DFT results

HSE03 gives YGaAl6O12 (yttrium gallium aluminum oxide) (P1, no. 1) a calculated Eg of 5.2 eV.
PBE predicts that TiNi2Cu intermetallic (Fm-3m, no. 225) has a volume of 12 Å3/atom.
PBEsol predicts that a sheet of HfZrO3Te (+2% uniaxial strain along the shortest lattice vector, other dimensions fixed) has an average distance from each atom to its closest neighbor of 2.170 Å, a thickness excluding van der Waals radii of 5.640 Å, a shortest bond length from Zr to its first coordination sphere of 2.096 Å and a largest Zr–ligand distance in the first coordination shell of 2.291 Å.
r²SCAN gives In4Te5S (Cm, no. 8) a volume of 36 Å3/atom.